Crystal, Space group, Case, Theory, Remark, Surface energy σ [J/m²]
Ga8Al3, #12, "(100) face, slab thickness = 4.3 Å", PET-OMAD-S (machine-learned potential), -, 0.63
IrRh2NiAl4, #166, "(10-10) face, slab thickness = 3.6 Å", MACE-MPA-0 (machine-learned potential), -, 2.08
CaPtAl, #62, "(100) face, slab thickness = 7.1 Å", r2SCAN meta-GGA, -, 1.31
Pd2Al, #139, "(101) face, slab thickness = 14.1 Å", PET-MAD-S 1.6 (machine-learned potential), -, 1.81
Ni4Cu, #87, "(110) face, slab thickness = 7.8 Å", HSE12s, doubtful: it includes the strain energy of another functional's geometry, 0.79
hexagonal uranium sesquinitride, -, "(0001) face, slab thickness = 17.0 Å", rVV10, -, 1.43
MgCd2S2Se, #44, "(100) face, slab thickness = 10.4 Å", DFT-LDA, doubtful: it includes the strain energy of another functional's geometry, 0.54
LiRaAgAs2, I-4m2, "(100) surface, 6.9 Å film", r2SCAN+SOC, -, 0.74
Sr2Cu, #140, "(101) face, slab thickness = 12.9 Å", r2SCAN+SOC, doubtful: it includes the strain energy of another functional's geometry, 0.39
TaCo, #63, "(010) face, slab thickness = 4.1 Å", PET-OMat-S (machine-learned potential), -, 2.60
ZrF4, P21/c, "(001) surface, 11.5 Å film", MACE-MPA-0 (machine-learned potential), -, 0.42
CdHg2SSe2, #36, "(100) face, slab thickness = 6.4 Å", r2SCAN meta-GGA, -, 0.19
ZrIn2Al, I4/mmm, "(100) surface, 8.2 Å film", HISS, doubtful: it includes the strain energy of another functional's geometry, 1.52
Pt2Pd4In, #12, "(110) face, slab thickness = 10.7 Å", mBEEF, doubtful: it includes the strain energy of another functional's geometry, 1.56
MgCd3STe3, #160, "(11-20) face, slab thickness = 6.7 Å", HISS, doubtful: it includes the strain energy of another functional's geometry, 0.31
Ca2HfIr3, #194, "(10-10) face, slab thickness = 14.7 Å", r2SCAN meta-GGA, -, 1.45
Ti2GeO6, #15, "(110) face, slab thickness = 7.7 Å", SG4, doubtful: it includes the strain energy of another functional's geometry, 0.21
Ti2SnN, #160, "(11-20) face, slab thickness = 7.7 Å", DFT (PBEsol), -, 1.74
Cd3S2Te, Fdd2, "(010) surface, 6.4 Å film", PET-MAD-S 1.6 (machine-learned potential), -, 0.36
orthorhombic BaCu2Se2, -, "(010) face, slab thickness = 8.3 Å", HSE06 hybrid DFT, -, 0.51
IrGa2, #189, "(10-10) face, slab thickness = 18.4 Å", DFT-LDA, doubtful: it includes the strain energy of another functional's geometry, 1.70
Zr3NbC2N2, P-6m2, "(11-20) surface, 7.9 Å film", r2SCAN meta-GGA, -, 2.98
Ba2CuGe2O7, #113, "(100) face, slab thickness = 4.2 Å", r2SCAN+rVV10, -, 0.95
FeBi2HfO6, #14, "(010) face, slab thickness = 12.0 Å", AM05, doubtful: it includes the strain energy of another functional's geometry, 0.89
MoPtPdNi, #99, "(110) face, slab thickness = 7.7 Å", PET-OMat-S (machine-learned potential), -, 2.12
Cu2InAlTe4, I-42m, "(100) surface, 15.2 Å film", WC, doubtful: it includes the strain energy of another functional's geometry, 0.60
Au12Ge, #204, "(001) face, slab thickness = 7.7 Å", HISS, doubtful: it includes the strain energy of another functional's geometry, 0.89
LaPt, #225, "(110) face, slab thickness = 8.4 Å", HSE06 hybrid DFT, doubtful: it includes the strain energy of another functional's geometry, 0.99
Y3AuAl3Si2, #189, "(10-10) face, slab thickness = 6.0 Å", DFT (PBEsol), -, 1.31
TbCo2B2, #139, "(100) face, slab thickness = 3.5 Å", PET-OMat-S (machine-learned potential), not the ground state, 2.29
Pd5Au2Zn2, #12, "(010) face, slab thickness = 4.0 Å", MACE-MPA-0 (machine-learned potential), -, 1.21
CaFeCoC2, I-4m2, "(100) surface, 10.2 Å film", MACE-MPA-0 (machine-learned potential), -, 1.85